Calculated properties

formula, symmetry, case, theory, remark, specific surface energy [J m⁻²]
orthorhombic InGa2Sb3(010), Cmc21, 11.4 Å thick, r²SCAN, -, 0.42
ThPt2, I4/mmm, "(001) surface, 7.2 Å film", r²SCAN, -, 1.18
tetragonal SrRuGe3(100), I4mm, 13.3 Å thick, N12, doubtful: it includes the strain energy of another functional's geometry, 0.93
tetragonal MoCo2Pt(100), I-4m2, 7.3 Å thick, r²SCAN, -, 2.73
tetragonal BaAgGaGe2(100), I-4m2, 9.2 Å thick, optB86b-vdW, doubtful: it includes the strain energy of another functional's geometry, 0.79
BaCuGa2, Cmcm, "(001) surface, 10.6 Å film", HSE12s, doubtful: it includes the strain energy of another functional's geometry, 0.86
tetragonal IrCoGa2(110), P4/mmm, 6.3 Å thick, r²SCAN, -, 1.49
tetragonal NaAlSe2(110), I-42d, 9.4 Å thick, PET-OMat-S (machine-learned potential), -, 0.38
hexagonal NaICl2(11-20), P63/mmc, 10.9 Å thick, PET-MAD-S 1.6 (machine-learned potential), -, 0.12
tetragonal ScPtAg(001), P4/nmm, 8.7 Å thick, rev-vdW-DF2, doubtful: it includes the strain energy of another functional's geometry, 1.64
monoclinic Na2Cu2ZrS4(010), C2/m, 3.7 Å thick, GGA-PBEsol, -, 0.42
orthorhombic YZr5Zn6(001), Immm, 7.1 Å thick, WC, doubtful: it includes the strain energy of another functional's geometry, 2.04